Calculated properties

LDA gives a neutral Li interstitial in α-cristobalite-like CO2 in P41212 (24-atom cell, O-rich) (remark: doubtful: it includes the strain energy of another functional's geometry) a formation energy E_f of 0.99 eV.

PBEsol predicts that a substitutional Fe impurity at the Co site (site 2 of 2) in C14 TaCo₂ in P6₃/mmc, #194 (x_Fe = 12.5%) (remark: doubtful) has a M_tot per cell of 1.95 μ_B.

optB88-vdW gives cubic Pt₃Hg(111) surface in Pm3̄m, #221 (slab thickness = 4.6 Å) (remark: doubtful: it includes the strain energy of another functional's geometry) a surface energy of 1.25 J/m^2.

PBEsol gives triclinic Sn₅Pb₃S₂Se₂Te₄ in P1, #1 an average nearest-neighbor distance around Sn (CN = 6) of 3.062 Å.

PBEsol gives the (11-20) surface of Ge5Si2C in P3m1 (3.8 Å film) an electron affinity χ of 4.33 eV.

LDA gives a free-standing 2D crystal of monoclinic TaWS₄ in Cm, #8 (2 layers thick) a work function φ of 5.93 eV.

rev-vdW-DF2 predicts that a substitutional Al impurity at the Ge site in orthorhombic germanium(II) selenide (x_Al = 25%) has an average distance from the dopant site to its 3 nearest neighbors of 2.493 Å and a ΔV_atom/V_atom of -0.253 %.

RPBE gives MgCd2O3 in P3m1 a theoretical VBM–CBM gap of 0.41 eV.